According to GGA-PBE, Mo substituting for Ta in Ba2YTaO6 (Fm-3m) (1 in 4) (remark: doubtful) has a net magnetic moment of the simulation cell (spin only) of 0.998 Bohr magnetons and a highest spin magnetic moment among all atomic sites of 0.732 Bohr magnetons.

According to r²SCAN+rVV10, a (010)-oriented Co₃NiSi₂ surface (P2₁/m, monoclinic) (5.5 Å thick film) has a density of states N(E) averaged over approximately EF ± 0.2 eV of 1.170 states/eV per atom.

According to RPBE, a (110)-oriented B2 ruthenium aluminide surface (10.6 Å thick film) (remark: doubtful: it includes the strain energy of another functional's geometry) has a surface energy σ of 2.08 J m⁻².

At the GGA-PBEsol level, a (100)-oriented TiVO₄ surface (Pmn2₁, orthorhombic) (5.6 Å thick film) shows a work function of 4.75 eV.

At the GGA-PBE level, a (0001)-oriented rhombohedral cadmium metastannate surface (5.0 Å thick film) shows an EA of 4.04 eV.

At the GGA-PBEsol level, a (100)-oriented film of iridium dioxide (t ≈ 9 Å, outermost O atoms replaced with S) shows a work function of 5.39 eV.

According to GGA-PBEsol, the (0001) surface of Sc2O3 (P-3m1) (11.1 Å film) has an average distance from each atom to its closest neighbor of 2.101 Å, a slab thickness d between the centres of the outermost atoms of 9.605 Å and a smallest interatomic separation of 2.021 Å.

According to PET-MAD-S 1.6 (machine-learned potential), ordered Si₀.₅Sn₀.₂₅Ge₀.₂₅ (P31m, trigonal) has a Voigt–Reuss–Hill shear modulus of 39.93 GPa, an aggregate Young's modulus Y (VRH) of 100.2 GPa, an elastic stiffness c11 of 125.8 GPa, an elastic stiffness c12 of 46.47 GPa, an elastic stiffness c13 of 28.45 GPa and an elastic stiffness c33 of 153.0 GPa.